First-principles data

At the r2SCAN+rVV10 level, Imma Zn2SnO4(100) [spinel (110)] on P42/mnm TiO2(110), fit 2 shows a work of separation W$_{sep}$ of 1.37 J m-2, a minimum interfacial distance of 1.79 Å and an interfacial dipole of -0.221 eV.